According to ωB97X-D3(BJ), the transition state of the gas-phase protolysis SiH2(N(CH3)2)(OCH3) + CH3OH → SiH(N(CH3)2)(OCH3)2 + H2 (singlet path) has an interatomic distance of the nascent H-H bond of 1.12 angstrom and a Mayer bond index of the incipient H–H bond of 0.39.

According to HSE06, a substitutional Ge impurity at the Pb site in rock-salt lead selenide [Fm-3m, no. 225] (atoms exchanged with reservoirs of the pure elements) (remark: not checked against measurements) has a midgap formation energy of 1.03 eV, a thermodynamically stable charge state at E_F = E_VBM + E_g/2 of 0.00 e and a ΔE_f(q = 0) with the Fermi energy at the VBM of 1.03 eV.

At the r2SCAN+rVV10 level, the reaction Nb-O + H2S → Nb-SH + H-O of one molecule with one Nb-O bond in Nb2O5 glass (at the barrier top, for one 3.39 Å bond chosen for a low TS, joining the attacked Nb (5 O neighbours) and the leaving O (2 Nb neighbours, at 113° and 134° to the bond)) (remark: a learned potential made the glass; other bonds change too; the attacked bond doesn't fully break; a higher saddle may lie on the way) shows a Bader charge on Nb at the site of attack of 2.73 e, a leaving O Bader charge of -1.14 e, a Bader charge on the S atom of the molecule of -0.32 e and a Bader charge of the transferred hydrogen of 0.35 e.

At the PBEsol on r2SCAN+rVV10 geometries level, a freestanding (001)-oriented antipolar Pbca Hf0.5Zr0.5O2 thin film with a thickness of 6 cation layers (orientation referred to a 10.0 Å × 5.2 Å × 5.1 Å cell, cation planes alternately Hf and Zr, 2 surface O per 53 Å² on each face replaced with 2 F apiece) (remark: not checked against measurements; the bare film is only metastable) shows an energy of the exchange reaction between the bare film and HF, evolving H2O, per O replaced by 2 F (negative if exothermic) of -2.884 eV.

At the PBEsol on r2SCAN+rVV10 geometries level, a perovskite BaTiO3 supercell of 8 formula units with 1 Ti replaced by W and 1 Ba removed (most favorable arrangement found, cell and ions relaxed, space group R3m, referred to pseudo-cubic axes a ≤ b ≤ c) (remark: this method missed its lab check) shows an aa component of the electronic dielectric tensor of 5.95, an optical dielectric constant along the b axis of 5.95 and a c-axis electronic dielectric constant of 5.95.

At the RPBE on r2SCAN geometries level, Cr in solid solution in tungsten carbide (WC) [P-6m2, no. 187] (Δμ_i ≤ 0 and vacancy E_f ≥ 0 as the only bounds on the rich limits, no limits from other compounds) (remark: not checked against measurements) shows a W-rich equilibrium activation enthalpy of interstitial diffusion, with its most stable site as the zero of energy of 9.46 eV and a C-rich equilibrium activation enthalpy of interstitial diffusion, with its most stable site as the zero of energy of 9.86 eV.

According to LAK ΔSCF on r2SCAN geometries, an O atom (of a hydroxyl; neighbours In at 2.12 Å (which has 6 O), In at 2.18 Å (6 O); H at 1.007 Å; 1.01 Å from the defect) at interstitial H (charge -1; as a hydroxyl; nearest metals In at 2.5 Å, In at 2.7 Å, In at 2.8 Å, In at 2.8 Å and In at 3.1 Å) in indium zinc oxide (amorphous, 1 In per 1 Zn) (remark: a learned potential made the glass; it may ionize in a larger cell; metals trap two of the electrons, and in HSE06 such forms are almost never as stable as charge +1; without the cell's charged background, about 0.2 eV higher per unit of positive charge) has an O 1s XPS binding energy shift vs. the mean over O atoms in the defect-free film of 1.17 eV.

At the r2SCAN level, In-site-doped InSb (F-43m) with 4.5×10²⁰ Be atoms per cm³ (3.12% of that sublattice) (neutral dopants in a periodic supercell, lattice constants fixed at the undoped r2SCAN+rVV10 values, without SOC) (remark: not checked against measurements) shows a M_rms·V_cell for dopant scattering of holes (q = 0.48 Å⁻¹, states 0.25 eV from E_v) of 42 eV Å³.

At the PBEsol level, the band of the bend of OH bonded to three Y (the higher in wavenumber of 2 such; one mode per cell) at the reacting site before the step O-H* + SiMe3(NMe2) → O-SiMe3* + HNMe2 on (111)-oriented bixbyite Y2O3 with a hydroxylated surface (bridging OH: 3.1 nm⁻²) (cell covering 1.9 square nanometres) (remark: not checked against measurements; rough, from few k-points) shows an IR band intensity per simulation cell (sum over both field directions parallel to the surface) of 110 km/mol.

At the HSE06 level, Zr_Si near the o-phase Hf0.5Zr0.5O2(100)/amorphous SiO2 heterointerface (a-SiO2 side, 1.1 Å from interface 1, site with 4 O nearest neighbors) (remark: one site in one model) shows a net spin moment, q = -1 of 1 Bohr magnetons, a shortest bond distance from the Zr atom, to a neighbouring O, charge state -1 of 1.861 angstrom, an IAO partial charge on Zr (charge state -1) of 1.21 e and a maximum Hirshfeld spin moment on a single atom (Zr), charge state -1 of 0.78 Bohr magnetons.

According to LAK on r2SCAN geometries, bulk AlAs (F-43m) in which Cd substitutes for 6.25% of the Al (N_Cd = 1.4×10²¹ cm⁻³) (periodically doped with neutral impurities, r2SCAN cell parameters from before doping, excluding SOC) (remark: the same calculation in HSE06 missed its lab check; the mass is rough, as the band is strongly mixed) has a hole effective mass from the plasma frequency of 0.622 mₑ and an unscreened plasma frequency of 1.74 eV.

According to LC-ωPBE-D3(BJ)/SMD//B3LYP-D4 with no outer waters, the aqueous reduction [TiOF(OH)3]²⁻ + H⁺ + e⁻ → [TiF(OH)4]²⁻ (remark: the same calculation in ωB97M-V/SMD missed its lab check; the method's mean absolute error on like measurements is 0.44 V) has an E°_red (vs. SHE) of -0.56 V.